First-principles data

Within HSE, M'-YTaO4 (P2/c) (element: Cu) is found to have a mean binding energy of Cu in the voids of -2.08 eV, a swelling on filling with Cu of 40.3 % and a theoretical band gap once filled with Cu of 2.40 eV.
Within HSE, Ba3Mo2O9 (barium molybdenum oxide) (R-3c) (element: Cu) is found to have a mean binding energy of Cu in the voids of -1.44 eV, a swelling on filling with Cu of 26.1 % and a theoretical band gap once filled with Cu of 1.82 eV.